{"compound": "gas-phase reaction AlH2(N(CH3)2) → AlH2(CH3NCH2) + H", "method": "r2SCAN+rVV10//PBE0-D3(BJ)", "remark": "not checked against measurements", "enthalpy of reaction at 298 K [kJ mol⁻¹]": 357.0}
{"compound": "gas-phase silylation Ru(C2H5)Cp(CO)2 + SiHCl3 → Ru(SiCl3)Cp(CO)2 + C2H6", "method": "ωB97M-V//ωB97X-D3(BJ)", "remark": "not checked against measurements", "ΔH_rxn at 298 K [kJ mol⁻¹]": -166.4, "molar Gibbs energy change on reaction at 100 °C and a pressure of 1 bar [kJ mol⁻¹]": -155.8, "molar Gibbs energy change on reaction at 200 °C and a pressure of 1 bar [kJ mol⁻¹]": -152.3, "molar Gibbs energy change on reaction at 300 °C and a pressure of 1 bar [kJ mol⁻¹]": -148.6, "molar Gibbs energy change on reaction at 400 °C and a pressure of 1 bar [kJ mol⁻¹]": -144.8}
{"compound": "gas-phase reaction SiF4 → SiF3 + F", "method": "r2SCAN+rVV10//PBE0-D3(BJ)", "enthalpy of reaction at 298 K [kJ mol⁻¹]": 671.9}
{"compound": "the gas-phase reaction InCl2(StBu) → InCl2(SH) + Me2C=CH2", "method": "CCSD(T)//PBE0-D3(BJ)", "remark": "not checked against measurements", "enthalpy of reaction at 298 K [kJ mol⁻¹]": 79.1}
{"compound": "gas-phase protolysis Ni(tmeda)Cl2 + N2H4 → Ni(NH2NH)(tmeda)Cl + HCl", "system": "tmeda: tetramethylethylenediamine", "method": "ωB97M-V//ωB97X-D3(BJ)", "remark": "this method missed its lab check on transition metals' reaction enthalpies; a ground state's spin is unsure", "ΔH_rxn at 298 K [kJ mol⁻¹]": 134.9, "molar Gibbs energy change on reaction at 100 °C and a pressure of 1 bar [kJ mol⁻¹]": 142.4, "molar Gibbs energy change on reaction at 200 °C and a pressure of 1 bar [kJ mol⁻¹]": 144.1, "molar Gibbs energy change on reaction at 300 °C and a pressure of 1 bar [kJ mol⁻¹]": 145.5, "molar Gibbs energy change on reaction at 400 °C and a pressure of 1 bar [kJ mol⁻¹]": 146.7}
{"compound": "vapor-phase conversion of Ga(CH₃)₃ and AlI₃ into Ga(CH₃)₂I and Al(CH₃)I₂ by exchange of ligands", "method": "ωB97M-V//ωB97X-D3(BJ)", "remark": "not checked against measurements", "ΔH_rxn at 298 K [kJ mol⁻¹]": -29.2, "molar Gibbs energy change on reaction at 100 °C and a pressure of 1 bar [kJ mol⁻¹]": -38.6, "molar Gibbs energy change on reaction at 200 °C and a pressure of 1 bar [kJ mol⁻¹]": -41.4, "molar Gibbs energy change on reaction at 300 °C and a pressure of 1 bar [kJ mol⁻¹]": -44.2, "molar Gibbs energy change on reaction at 400 °C and a pressure of 1 bar [kJ mol⁻¹]": -47.0}
{"compound": "gas-phase reaction Al(iPr-amd)Cl2 → Al(CH3CH(CH3)NC(CH3)NCHCH3)Cl2 + CH3", "system": "iPr-amd: N,N'-diisopropylacetamidinate", "method": "RPBE//PBE0-D3(BJ)", "remark": "not checked against measurements", "enthalpy of reaction at 298 K [kJ mol⁻¹]": 264.6}
{"compound": "gas-phase reaction B(OEt)3 → BH(OEt)2 + MeCHO", "method": "CCSD(T)//PBE0-D3(BJ)", "remark": "not checked against measurements", "enthalpy of reaction at 298 K [kJ mol⁻¹]": 187.1}
{"compound": "gas-phase reaction SiF2I2 → SiF2I + I", "method": "r2SCAN+rVV10//PBE0-D3(BJ)", "enthalpy of reaction at 298 K [kJ mol⁻¹]": 296.8}
{"compound": "gas-phase reaction BMe3 + NH3 → BMe2(NH2) + CH4", "method": "PBE0-D3(BJ)", "remark": "not checked against measurements", "enthalpy of reaction at 298 K [kJ mol⁻¹]": -125.4, "ΔS of reaction at T = 298 K and p = 1 bar [J/(mol K)]": -22}
{"compound": "gas-phase reaction AlCpI2 → AlI2 + Cp", "method": "CCSD(T)//PBE0-D3(BJ)", "remark": "not checked against measurements", "enthalpy of reaction at 298 K [kJ mol⁻¹]": 322.4}
{"compound": "the gas-phase abstraction MoOCl3 + SiH3 → MoOCl2 + SiH3Cl", "method": "CCSD(T)//ωB97X-D3(BJ)", "remark": "the same calculation in ωB97M-V missed its lab check on transition metals' reaction enthalpies", "ΔH_rxn at 298 K [kJ mol⁻¹]": -134.7}
{"compound": "SiH₃N(CH₃)₂ + SiH₄ → Si₂H₆ + HN(CH₃)₂ (silylation, gas phase)", "method": "r2SCAN-D4//ωB97X-D3(BJ)", "remark": "not checked against measurements", "ΔH_rxn at 298 K [kJ mol⁻¹]": 43.2}
{"compound": "gas-phase reaction CH3N(CH3)CH2CHCH2 → HN(CH3)2 + CH2CCH2", "method": "ωB97M(2)//PBE0-D3(BJ)", "remark": "not checked against measurements", "enthalpy of reaction at 298 K [kJ mol⁻¹]": 122.1}
{"compound": "the gas-phase reaction Mo(PhMe)2 → Mo(PhMe) + PhMe", "method": "ωB97M-V//PBE0-D3(BJ)", "remark": "not checked against measurements; unsure, as CCSD(T) disagrees", "enthalpy of reaction at 298 K [kJ mol⁻¹]": 339.7}
{"compound": "gas-phase reaction SiI4 + H2S → SiI3(SH) + HI", "method": "ωB97M(2)//PBE0-D3(BJ)", "remark": "not checked against measurements", "enthalpy of reaction at 298 K [kJ mol⁻¹]": 19.6}
{"compound": "gas-phase reaction AlH(CH3)Cl → AlCl + CH4", "method": "optB88-vdW//PBE0-D3(BJ)", "remark": "not checked against measurements", "enthalpy of reaction at 298 K [kJ mol⁻¹]": 51.0}
{"compound": "the gas-phase reaction Al(CH3CH(CH3)O)(CH3)2 + SiH(NH2)3 → AlH(CH3)2 + Si(NH2)3(OCH(CH3)2)", "system": "second reactant: a molecular model of a hydride on nitride; surface modeled: silicon nitride", "method": "ωB97M-V//ωB97X-D3(BJ)", "remark": "not checked against measurements", "ΔH_rxn at 298 K [kJ mol⁻¹]": 20.2, "molar Gibbs energy change on reaction at 100 °C and a pressure of 1 bar [kJ mol⁻¹]": 24.3, "molar Gibbs energy change on reaction at 200 °C and a pressure of 1 bar [kJ mol⁻¹]": 25.2, "molar Gibbs energy change on reaction at 300 °C and a pressure of 1 bar [kJ mol⁻¹]": 26.0, "molar Gibbs energy change on reaction at 400 °C and a pressure of 1 bar [kJ mol⁻¹]": 26.8}
{"compound": "gas-phase reaction Zn(NEtMe)2 + H2S → Zn(NEtMe)(SH) + HNEtMe", "method": "CCSD(T)//PBE0-D3(BJ)", "remark": "not checked against measurements", "enthalpy of reaction at 298 K [kJ mol⁻¹]": -67.0}
{"compound": "vapor-phase conversion of Co(CH₂CHCH₂)(CO)₃ and Zn(C₂H₅)₂ into Co(C₂H₅)(CO)₃ and Zn(CH₂CHCH₂)(C₂H₅) by exchange of ligands", "method": "ωB97M-V//ωB97X-D3(BJ)", "remark": "not checked against measurements", "ΔH_rxn at 298 K [kJ mol⁻¹]": 80.5, "molar Gibbs energy change on reaction at 100 °C and a pressure of 1 bar [kJ mol⁻¹]": 75.0, "molar Gibbs energy change on reaction at 200 °C and a pressure of 1 bar [kJ mol⁻¹]": 73.6, "molar Gibbs energy change on reaction at 300 °C and a pressure of 1 bar [kJ mol⁻¹]": 72.2, "molar Gibbs energy change on reaction at 400 °C and a pressure of 1 bar [kJ mol⁻¹]": 70.8}
{"compound": "gas-phase reaction In(OiPr)3 + H2S → In(OiPr)2(SH) + iPrOH", "method": "PBE0-D3(BJ)", "remark": "not checked against measurements", "enthalpy of reaction at 298 K [kJ mol⁻¹]": -61.2, "ΔS of reaction at T = 298 K and p = 1 bar [J/(mol K)]": 43}
{"compound": "gas-phase reaction Ru(EtCp)(dmpd) + Si(NH2)4 → Ru(NHSi(NH2)3)(EtCp) + Hdmpd", "system": "second reactant: a molecular model of an amino group; surface modeled: silicon nitride; Hdmpd: 2,4-dimethyl-1,3-pentadiene, dmpd: 2,4-dimethylpentadienyl", "method": "PBE0-D3(BJ)//ωB97X-D3(BJ)", "remark": "not checked against measurements; the new group bends back onto the metal, which a surface may not allow", "ΔH_rxn at 298 K [kJ mol⁻¹]": 126.4}
{"compound": "the gas-phase ligand exchange SiHCl3 + Al(CH3)3 → SiCl3CH3 + AlH(CH3)2", "method": "ωB97M-V//ωB97X-D3(BJ)", "remark": "not checked against measurements", "ΔH_rxn at 298 K [kJ mol⁻¹]": -19.8, "molar Gibbs energy change on reaction at 100 °C and a pressure of 1 bar [kJ mol⁻¹]": -19.7, "molar Gibbs energy change on reaction at 200 °C and a pressure of 1 bar [kJ mol⁻¹]": -20.1, "molar Gibbs energy change on reaction at 300 °C and a pressure of 1 bar [kJ mol⁻¹]": -20.6, "molar Gibbs energy change on reaction at 400 °C and a pressure of 1 bar [kJ mol⁻¹]": -21.1}
{"compound": "gas-phase reaction Hf(CH3)2Cp2 + Si(NH2)4 → Hf(CH3)(NH2)Cp2 + Si(CH3)(NH2)3", "system": "second reactant: a molecular model of an amino group; surface modeled: silicon nitride", "method": "r2SCAN-D4//ωB97X-D3(BJ)", "remark": "not checked against measurements", "ΔH_rxn at 298 K [kJ mol⁻¹]": -37.0}